According to r²SCAN with HSE06 band edges, interstitial Si in rhombohedral LaAlO3 [R-3c] (in the growth that favours it most, with chemical potentials relative to the elements of 0 eV for Si) (remark: a lower state may be missing; an unsure finite-size correction; not checked against measurements) has a formation energy E_f of the defect with charge +4 for a Fermi level at the top of the valence band of -5.60 eV and a formation energy with the Fermi level at midgap of 5.04 eV. According to hybrid DFT (HSE06), Sb on Sr's site in Aurivillius-phase SrBi2Ta2O9 [Cmc21] (with the pure elements as reservoirs) (remark: not checked against measurements) has a formation energy E_f of the defect with charge +3 for a Fermi level at the top of the valence band of 0.11 eV. According to r²SCAN with HSE06 band edges, an Al interstitial defect (Al_{i}) in ferroelectric orthorhombic HfO2 (optimal growth conditions for doping, Al at -0.37 eV on a chemical-potential scale where the pure element is 0) (remark: a lower state may be missing; not checked against measurements) has a formation energy E_f of the defect with charge -2 for a Fermi level at the top of the valence band of 16.38 eV and a formation energy E_f of the defect with charge -3 for a Fermi level at the top of the valence band of 21.81 eV. At the r²SCAN with HSE06 band edges level, substitutional Au on the Al site (Au_{Al}) in ordered Sc0.125Al0.875N [No. 8] (ordered alloy, substitution at a 2a site surrounded by 4 nitrogen atoms on average 1.91 Å away, grown to best favour this substitution, with gold and aluminum chemical potentials of 0 and -2.23 eV referenced to the pure elements) (remark: the host itself is unstable; the chemical potentials are unsure; the defect may not keep this charge in a larger cell; an unsure finite-size correction; not checked against measurements) shows a formation energy E_f of the defect with charge +3 for a Fermi level at the top of the valence band of 3.93 eV. According to r²SCAN with HSE06 band edges, a Ti interstitial defect (Ti_{i}) in zinc blende ZnS [No. 216] (optimal growth conditions for doping, Ti at -1.35 eV on a chemical-potential scale where the pure element is 0) (remark: a lower state may be missing; not checked against measurements) has a formation energy E_f of the defect with charge +2 for a Fermi level at the top of the valence band of -0.42 eV, a formation energy E_f of the defect with charge +1 for a Fermi level at the top of the valence band of 1.36 eV and a formation energy with the Fermi level at midgap of 2.96 eV. According to hybrid DFT (HSE06), Sc on Zr's site in monoclinic ZrO2 [P21/c] (with the pure elements as reservoirs) (remark: a hybrid suits this metal reservoir poorly; not checked against measurements) has a formation energy E_f of the defect with charge +1 for a Fermi level at the top of the valence band of 1.51 eV. At the r²SCAN with HSE06 band edges level, substitutional vanadium on the Al site in luzonite Ga0.75Al0.25As (ordered alloy, at the chemical-potential limit that minimizes the defect formation energy, μ_V = -0.57 eV and μ_Al = -0.49 eV referenced to the elements) (remark: the defect may not keep this charge in a larger cell; not checked against measurements) shows a formation energy E_f of the defect with charge -2 for a Fermi level at the top of the valence band of 4.86 eV. According to hybrid DFT (HSE06), substitutional Li on the Y site (Li_{Y}) in yttrium aluminum garnet (Y3Al5O12) (using elemental reference phases for the atomic chemical potentials) (remark: a hybrid suits this metal reservoir poorly; not checked against measurements) has a formation energy E_f of the defect with charge -2 for a Fermi level at the top of the valence band of 12.80 eV. At the hybrid DFT (HSE06) level, interstitial P in cristobalite-like GeSe2 [I-42d] (with the pure elements as reservoirs) (remark: a lower state may be missing; the guest may have taken a host atom's site; not checked against measurements) shows a formation energy E_f of the defect with charge +1 for a Fermi level at the top of the valence band of 1.06 eV. At the hybrid DFT (HSE06) level, C on N's site in GaAl7N8 [Cm] (an ordered alloy, on the 2a site with 3 Al + 1 Ga neighbours at a mean 1.91 Å, with the pure elements as reservoirs) (remark: not checked against measurements) shows a formation energy E_f of the defect with charge +3 for a Fermi level at the top of the valence band of 3.83 eV. At the r²SCAN+rVV10 with HSE06 band edges level, interstitial Zn in zinc-blende CdTe [F-43m] (in the growth that favours it most, with chemical potentials relative to the elements of -0.04 eV for Zn) (remark: a lower state may be missing; not checked against measurements) shows a formation energy E_f of the defect with charge +2 for a Fermi level at the top of the valence band of -0.52 eV, a formation energy E_f of the defect with charge +1 for a Fermi level at the top of the valence band of 0.65 eV, a formation energy E_f of the defect with charge 0 for a Fermi level at the top of the valence band of 1.81 eV and a formation energy with the Fermi level at midgap of 1.06 eV. According to r²SCAN with HSE06 band edges, Cu on Hf's site in HfZrO4 [Cmmm] (in the growth that favours it most, with chemical potentials relative to the elements of -0.47 eV for Cu and -9.21 eV for Hf) (remark: the host itself is unstable; the chemical potentials are unsure; not checked against measurements) has a formation energy E_f of the defect with charge -1 for a Fermi level at the top of the valence band of 4.17 eV, a formation energy E_f of the defect with charge -2 for a Fermi level at the top of the valence band of 6.00 eV, a formation energy E_f of the defect with charge -3 for a Fermi level at the top of the valence band of 9.49 eV and a formation energy with the Fermi level at midgap of 0.71 eV.